DFT results

non-crystalline Si3N4 functionalized with NH2 at 4.3 groups/nm² and NH at 4.3 groups/nm², surface Si atom (bonded to 3 N, and to N of the adsorbate; 1.3 Å below the adsorbate-free surface's top heavy atom) beside intact adsorbed Mo(NMe2)4, coverage 0.86 per nm²; r2SCAN+rVV10 (remark: one small patch, and a learned potential made the glass; the surface is metastable, as it has a lower form; partly dissociated, with a bond stretched by over 18%; a bond of the surface opens); shortest Si–N bond length: 1.71 Å; max. Si-N bond distance: 1.75 Å; surface–adsorbate Si–N bond length: 1.82 Å